NbSe2Cl2 in P-1, nanosheet, 1 layer / rev-vdW-DF2 / electron affinity: 4.39 eV
NaCaCoH6 (110) in F-43m, 9.8 Å film / HSE06 hybrid DFT / electron affinity: 2.14 eV
In2Se5 (100) in I4/m, 7.3 Å film / BLYP+D3 / electron affinity: 3.67 eV
Cs2SiH6 (110) in Fm-3m, 5.9 Å film / r2SCAN meta-GGA / electron affinity: 1.46 eV
YMoN3 (001) in C2/c, 8.6 Å film / r2SCAN meta-GGA / electron affinity: 4.16 eV
cesium calcium tribromide (100) in Cmcm, 4.3 Å film / DFT (PBEsol) / electron affinity: 2.56 eV
KLiZnO2 (100) in C2/m, 9.3 Å film / HISS / electron affinity: 0.84 eV
ZrSnS3Se in Cm, nanosheet, 1 layer / rVV10 (remark: doubtful: the smearing may have much effect on the result) / electron affinity: 6.33 eV
Y3Sc2InN6 (100) in C2/m, 10.0 Å film / TM / electron affinity: 2.37 eV
InGa2P2Sb in Imm2, (010) surface, 10.3 Å film / HSE06 hybrid DFT / electron affinity: 4.00 eV
pseudobrookite-type ferrous dititanate (001), 5.0 Å film / DFT (PBEsol) / electron affinity: 3.84 eV
Ba2GaSnAs in P21/m, (100) surface, 22.6 Å film / HSE12s+SOC / electron affinity: 2.84 eV
HgZn4S3Se2 (100) in Imm2, 5.9 Å film / r2SCAN meta-GGA / electron affinity: 3.95 eV
BeAs2 (001) in P21/c, 11.0 Å film / optB86b-vdW / electron affinity: 4.91 eV
Hg2Zn3S4Se (010) in Cm, 7.9 Å film / HISS / electron affinity: 3.93 eV
In3Al2N4As (11-20) in R3m, 3.5 Å film / HSEsol / electron affinity: 3.67 eV
Ba3MoO6 in C2/m, (010) surface, 6.0 Å film / r²SCAN+D3(BJ) / electron affinity: 1.41 eV
Pb5S2SeTe2 (010) in C2/m, 8.7 Å film / HSE06 hybrid DFT / electron affinity: 3.34 eV
In2HfSiO7 (010) in Cm, 13.2 Å film / DFT (PBEsol) / electron affinity: 4.28 eV
BaCu2Se2 (11-20) in P-3m1, 10.4 Å film / PBEsol+D3 / electron affinity: 2.86 eV
In3P2As (010) in Cc, 12.6 Å film / r2SCAN meta-GGA / electron affinity: 4.04 eV
MnTeMoO6, N substitutional on O (3-fold site) in a sheet, 1 in 24 / r2SCAN meta-GGA (remark: not the ground state; doubtful) / electron affinity: 5.87 eV
BaCdOPo (11-20) in P63mc, 6.7 Å film / DFT (PBEsol) / electron affinity: 2.84 eV
In5N2PAs2 (11-20) in R3m, 7.9 Å film / DFT-LDA / electron affinity: 4.73 eV